Calculated properties

Formula & System & Theory & Remark & Result \\
\hline
amorphous indium gallium zinc oxide with an atomic ratio of In:Ga:Zn = 1:2:1 & hydroxyl's H at interstitial H (charge +1) & LAK on r2SCAN geometries & such values missed their lab check, which had only other elements; a learned potential made the glass; some sites include a lasting rearrangement of the glass & mean magnitude of the ²H quadrupolar coupling constant C_Q over the 3 sites whose O is bonded to 2 In and 1 Zn 0.264 MHz; mean magnitude of the ²H quadrupolar coupling constant C_Q over the 5 sites whose O is bonded to 1 In and 1 Ga 0.201 MHz; size of the quadrupole coupling C_Q of ²H (mean over the 3 sites where its O is bonded to 1 In, 1 Ga and 1 Zn) 0.215 MHz \\
amorphous indium gallium zinc oxide with an atomic ratio of In:Ga:Zn = 1:4:1 & hydroxyl's H at interstitial H (charge +1) & HSE06 on r2SCAN geometries & such values missed their lab check, which had only other elements; a learned potential made the glass; some sites include a lasting rearrangement of the glass & unsigned quadrupolar coupling C_Q of the ²H nucleus, average of 32 sites 0.246 MHz; lower end of the range of ²H C_Q magnitudes at 32 sites 0.142 MHz; magnitude of the ²H NQCC C_Q, highest of 32 sites 0.306 MHz; site-to-site variation in the absolute ²H quadrupole coupling constant C_Q (1σ, 32 sites) 0.049 MHz; mean magnitude of the nuclear quadrupole coupling constant C_Q of ²H over the 7 sites whose O is bonded to 2 Ga 0.251 MHz; mean magnitude of the ²H quadrupolar coupling constant C_Q over the 6 sites whose O is bonded to 1 Ga and 1 Zn 0.250 MHz \\
amorphous indium gallium zinc oxide with an atomic ratio of In:Ga:Zn = 2:1:1 & hydroxyl's H at interstitial H (charge +1) & LAK on r2SCAN geometries & such values missed their lab check, which had only other elements; a learned potential made the glass; some sites aren't minima in HSE06; some sites include a lasting rearrangement of the glass & mean magnitude of the ²H quadrupolar coupling constant C_Q over the 3 sites whose O is bonded to 1 In and 2 Zn 0.216 MHz \\
a-In-Zn-O (cation ratio In:Zn = 1:1) & H on metal at an O vacancy holding two H (charge 0) & LAK on r2SCAN geometries & such values missed their lab check, which had only other elements; a learned potential made the glass; some sites aren't minima in HSE06; some sites include a lasting rearrangement of the glass & unsigned quadrupolar coupling C_Q of the ²H nucleus, average of 14 sites 0.059 MHz; lower end of the range of ²H C_Q magnitudes at 14 sites 0.038 MHz; magnitude of the ²H NQCC C_Q, highest of 14 sites 0.094 MHz; site-to-site variation in the absolute ²H quadrupole coupling constant C_Q (1σ, 14 sites) 0.015 MHz; mean ²H abs(C_Q), 5 sites bonded to 2 In 0.065 MHz; mean ²H abs(C_Q), 3 sites bonded to 3 In 0.051 MHz \\
a-In-Ga-O (cation ratio In:Ga = 2:1) & H on metal at an O vacancy holding two H (charge 0) & HSE06 on r2SCAN geometries & such values missed their lab check, which had only other elements; a learned potential made the glass; some sites aren't minima in HSE06; some sites include a lasting rearrangement of the glass & unsigned quadrupolar coupling C_Q of the ²H nucleus, average of 16 sites 0.060 MHz; lower end of the range of ²H C_Q magnitudes at 16 sites 0.031 MHz; magnitude of the ²H NQCC C_Q, highest of 16 sites 0.090 MHz; site-to-site variation in the absolute ²H quadrupole coupling constant C_Q (1σ, 16 sites) 0.019 MHz; mean ²H abs(C_Q), 5 sites bonded to 2 In 0.044 MHz; average of abs(C_Q) for hydrogen-2 over the 8 sites where it is bound to 1 In and 1 Ga 0.072 MHz \\
a-Ga-Zn-O (cation ratio Ga:Zn = 2:1) & hydroxyl's H at interstitial H (charge -1; with two electrons trapped on metals) & LAK on r2SCAN geometries & such values missed their lab check, which had only other elements; a learned potential made the glass; some sites may ionize in a larger cell; some sites aren't minima in HSE06; most sites include a lasting rearrangement of the glass & mean magnitude of the ²H quadrupolar coupling constant C_Q over the 10 sites whose O is bonded to 1 Ga and 2 Zn 0.226 MHz \\
a-In-Zn-O (cation ratio In:Zn = 1:3) & hydroxyl's H at interstitial H (charge +1) & LAK on r2SCAN geometries & such values missed their lab check, which had only other elements; a learned potential made the glass; some sites include a lasting rearrangement of the glass & mean magnitude of the ²H quadrupolar coupling constant C_Q over the 8 sites whose O is bonded to 1 In and 2 Zn 0.236 MHz; mean magnitude of the nuclear quadrupole coupling constant C_Q of ²H over the 12 sites whose O is bonded to 3 Zn 0.216 MHz \\
a-In-Zn-O (cation ratio In:Zn = 1:5) & H on metal at an O vacancy holding two H (charge 0) & r2SCAN & such values missed their lab check, which had only other elements; a learned potential made the glass & unsigned quadrupolar coupling C_Q of the ²H nucleus, average of 12 sites 0.060 MHz; lower end of the range of ²H C_Q magnitudes at 12 sites 0.041 MHz; magnitude of the ²H NQCC C_Q, highest of 12 sites 0.090 MHz; site-to-site variation in the absolute ²H quadrupole coupling constant C_Q (1σ, 12 sites) 0.015 MHz; average of abs(C_Q) for hydrogen-2 over the 4 sites where it is bound to 1 In and 1 Zn 0.059 MHz; mean ²H abs(C_Q), 4 sites bonded to 2 Zn 0.060 MHz \\
a-In-Ga-O (cation ratio In:Ga = 3:1) & hydroxyl's H at an O vacancy holding two H (charge +2) & r2SCAN & such values missed their lab check, which had only other elements; a learned potential made the glass; some sites include a lasting rearrangement of the glass & unsigned quadrupolar coupling C_Q of the ²H nucleus, average of 8 sites 0.229 MHz; lower end of the range of ²H C_Q magnitudes at 8 sites 0.153 MHz; magnitude of the ²H NQCC C_Q, highest of 8 sites 0.289 MHz; site-to-site variation in the absolute ²H quadrupole coupling constant C_Q (1σ, 8 sites) 0.048 MHz; mean magnitude of the ²H quadrupolar coupling constant C_Q over the 4 sites whose O is bonded to 2 In and 1 Ga 0.243 MHz; mean magnitude of the nuclear quadrupole coupling constant C_Q of ²H over the 3 sites whose O is bonded to 3 In 0.214 MHz \\
amorphous indium gallium zinc oxide with an atomic ratio of In:Ga:Zn = 3:1:1 & hydroxyl's H at interstitial H (charge -1; with two electrons trapped on metals) & HSE06 on r2SCAN geometries & such values missed their lab check, which had only other elements; a learned potential made the glass; most sites may ionize in a larger cell; some sites aren't minima in HSE06; most sites include a lasting rearrangement of the glass; most sites are probably less stable than at charge +1 & unsigned quadrupolar coupling C_Q of the ²H nucleus, average of 33 sites 0.241 MHz; lower end of the range of ²H C_Q magnitudes at 33 sites 0.133 MHz; magnitude of the ²H NQCC C_Q, highest of 33 sites 0.302 MHz; site-to-site variation in the absolute ²H quadrupole coupling constant C_Q (1σ, 33 sites) 0.043 MHz; mean magnitude of the nuclear quadrupole coupling constant C_Q of ²H over the 9 sites whose O is bonded to 2 In 0.260 MHz; mean magnitude of the ²H quadrupolar coupling constant C_Q over the 10 sites whose O is bonded to 2 In and 1 Zn 0.243 MHz \\
a-In-Zn-O (cation ratio In:Zn = 2:1) & H on metal at an O vacancy holding one H (charge +1) & LAK on r2SCAN geometries & such values missed their lab check, which had only other elements; a learned potential made the glass; some sites aren't minima in HSE06; some sites include a lasting rearrangement of the glass & average of abs(C_Q) for hydrogen-2 over the 5 sites where it is bound to 1 In and 1 Zn 0.061 MHz \\
amorphous In-Ga-Zn oxide (In:Ga:Zn = 2:1:3) & H on metal at an O vacancy holding two H (charge 0) & LAK on r2SCAN geometries & such values missed their lab check, which had only other elements; a learned potential made the glass & mean ²H abs(C_Q), 4 sites bonded to 2 Zn 0.067 MHz \\